DFT results

compound & case & method & remark & result \\
\hline
GaN(10$\bar{1}$0) from a bare start, with 4.1 N per nm² substituted, each by 3 F & reaction N(surface) + 3 HF(g) → 3 F(surface) + NH3(g), simulation cell with a 0.99 nm² cross-section parallel to the surface & HSE06//r²SCAN+rVV10 & not checked against measurements & mean differential reaction energy over the range from zero to this coverage -3.18 eV; ΔE$_r$ averaged over the coverage interval starting at 3.0 nm⁻² and ending at this coverage -2.74 eV \\
borosilicate glass (Si$_{30}$B$_8$O$_{72}$ model, Si:B = 15:4) & reaction Si-O + H2 → Si-H + H-O of one molecule with one Si-O bond, minimum over the sampled bonds of this type & r²SCAN+rVV10 & this method missed its lab check on reaction energies; the glass is a bond-switching model & product-state energy with the free molecule plus empty glass as the zero of energy (negative = more stable) 0.51 eV \\